DFT results

Within HSE06 on r2SCAN geometries, an In atom (bonded to 5 O at 2.10 to 2.18 Å) in amorphous InGaZnO4 (pristine, quenched model 4) (remark: such values missed their lab check, which had only other elements; a learned potential made the glass) is found to have a quadrupole coupling C_Q of ¹¹⁵In of 112 MHz.